First-principles data

| Compound | Symmetry | Method | Calculated band gap [eV] |
|---|---|---|---|
| Fe₂InRh₃ | P-3m1 | r²SCAN | 0.00 |